{"formula": "Al3Ir2Sc", "sg": "P6/mmm", "xc": "LAK", "E_form [eV atom⁻¹]": -0.90}
{"formula": "Hg2STe6Zn5", "sg": "R3m", "xc": "PET-OMat-S (machine-learned potential)", "E_form [eV atom⁻¹]": -0.37}
{"formula": "AlBaSn", "sg": "P-6m2", "xc": "PBEsol", "E_form [eV atom⁻¹]": -0.49}
{"formula": "RhCu3", "sg": "Pmm2", "xc": "PBEsol", "E_form [eV atom⁻¹]": 0.07}
{"formula": "AlIrRuTa", "sg": "Pmmm", "xc": "PET-OMat-S (machine-learned potential)", "E_form [eV atom⁻¹]": -0.63}
{"formula": "N2SeZr2", "sg": "P-3m1", "xc": "LAK", "remark": "doubtful: it includes the strain energy of another functional's geometry", "E_form [eV atom⁻¹]": -1.82}
{"formula": "NiPZr2", "sg": "Amm2", "xc": "r2SCAN", "E_form [eV atom⁻¹]": -1.07}
{"formula": "In2Ir2La", "sg": "I4/mmm", "xc": "LDA", "remark": "doubtful: it includes the strain energy of another functional's geometry", "E_form [eV atom⁻¹]": -0.25}
{"formula": "CuGeOP", "sg": "R3m", "xc": "RPA@r²SCAN", "E_form [eV atom⁻¹]": -0.53}
{"formula": "BaSrCaFeSe6", "sg": "F-43m", "xc": "LDA", "remark": "doubtful: it includes the strain energy of another functional's geometry", "E_form [eV atom⁻¹]": -1.02}
{"formula": "RhPdNi2Ge2", "sg": "P4mm", "xc": "HSE06", "E_form [eV atom⁻¹]": -0.57}
{"formula": "OP4Pd2S11", "sg": "P2", "xc": "PBEsol", "E_form [eV atom⁻¹]": -0.34}
{"formula": "AlPO3Se", "sg": "P1", "xc": "PBEsol", "E_form [eV atom⁻¹]": -2.02}
{"formula": "IrMgRhSc", "sg": "F-43m", "xc": "PBEsol", "E_form [eV atom⁻¹]": -0.71}
{"formula": "Al2AsIn2Sb3", "sg": "P-4m2", "xc": "GAM", "E_form [eV atom⁻¹]": 0.16}
{"formula": "As3GaIn3P", "sg": "R3m", "xc": "LDA", "remark": "doubtful: it includes the strain energy of another functional's geometry", "E_form [eV atom⁻¹]": -0.19}
{"formula": "RuTi2", "sg": "I4/mmm", "xc": "TPSS", "remark": "doubtful: it includes the strain energy of another functional's geometry", "E_form [eV atom⁻¹]": -0.52}
{"formula": "Lu2NBi", "sg": "P4/nmm", "xc": "PBEsol", "E_form [eV atom⁻¹]": -1.30}
{"formula": "Al3As4Ga2InSb2", "sg": "Cm", "xc": "r2SCAN", "E_form [eV atom⁻¹]": -0.39}
{"formula": "Hf2LiGa", "sg": "Fm-3m", "xc": "HSE06", "remark": "doubtful: it includes the strain energy of another functional's geometry", "E_form [eV atom⁻¹]": -0.15}
{"formula": "Au2InPt", "sg": "I-4m2", "xc": "SevenNet-0 (machine-learned potential)", "E_form [eV atom⁻¹]": -0.21}
{"formula": "CrFe4Pt", "sg": "F-43m", "xc": "r2SCAN", "E_form [eV atom⁻¹]": 0.11}
{"formula": "Ti6In2N", "sg": "P-3m1", "xc": "vdW-DF2", "E_form [eV atom⁻¹]": -0.44}
{"formula": "cubic Laves phase CaRh2", "xc": "r2SCAN", "E_form [eV atom⁻¹]": -0.44}